Simulation summary

Ta12Cu3Ni (I4/mmm); HSE12s; calculated band gap 0.00 eV
K2MnS2 (Ibam), -1.5% uniaxial strain along [100]; PBEsol; calculated band gap 0.75 eV
Ga5H9 (I4mm); HSEsol; calculated band gap 3.31 eV
Ni7Cu2 (P-31m); PBEsol; calculated band gap 0.00 eV